Simulation summary

Q: What does DFT-PBEsol give for tetragonal Sr$_3$CaS$_4$ (110) (space group P4/mmm, tetragonal) (8.8 Å thick film)?
A: The surface energy σ is 0.44 J/m².

Task: estimate the DFT-HSE06 result for tetragonal Sr$_8$Pt$_4$Cu$_{12}$PbAs$_{15}$ (space group I-4m2, tetragonal).
Answer: average DOS within approximately ±0.4 eV of the Fermi level 0.308 states/eV per atom

Task: estimate the DFT-r2SCAN result for a neutral Al-on-Y antisite in MgYScAl (space group F-43m) (32-atom cell, from the pure elements).
Answer: formation energy E$_f$ 1.00 eV

Q: What does DFT-HSE06 give for nickel-site gold ($\mathrm{Au_{Ni}}$) in tetragonal NiAgCu$_2$ (space group P4/mmm, tetragonal) (on 1 of 8 sublattice sites) (remark: doubtful: it includes the strain energy of another functional's geometry)?
A: The substitution energy is -0.54 eV.